First-principles data

Formula	System	Functional	Remark	C_Q(⁷¹Ga) [MHz]	Asymmetry parameter η of the electric field gradient tensor
a-InGaZnO4 obtained at a quenching rate of 270 K ps⁻¹	Ga atom (bonded to 4 O and 1 H; to 4 O without the defect; 2.15 Å from the defect) at interstitial H (charge -1; as H on metal; nearest metals Ga at 1.6 Å, Ga at 2.2 Å, In at 2.2 Å, Ga at 2.8 Å and Zn at 3.0 Å)	r²SCAN	such values missed their lab check; a learned potential made the glass; usually not the lowest form at this charge	-8.3	0.52